Calculated properties

## CuBe2BS4 (space group Pmn21), temperature: 300
HSE results
lattice thermal conductivity in its best direction at 300 K by the Boltzmann equation in HSE06: 19.44 W/(m K)
mean lattice thermal conductivity with one isotope of each element at 300 K by the Boltzmann equation in HSE06: 17.62 W/(m K)
share of the heat-carrying phonons' scattering that is by four-phonon collisions at 300 K by the Boltzmann equation in HSE06: 5.4 %
free path beyond which half of the heat is carried at 300 K by the Boltzmann equation in HSE06: 321.6 nm
lattice thermal conductivity along a at 300 K by the Boltzmann equation in HSE06: 16.39 W/(m K)
lattice thermal conductivity along b at 300 K by the Boltzmann equation in HSE06: 16.28 W/(m K)